Calculations on Al9Ir3Th2 (Cmcm) with r²SCAN yield a direction-averaged CLTE at 300 K (full QHA with r2SCAN) of 8.3 ppm/°C and a degree of cancellation of the positive thermal expansivity contribution by negative-γ phonon modes at T = 300 K (r2SCAN meta-GGA) of 0.0 %.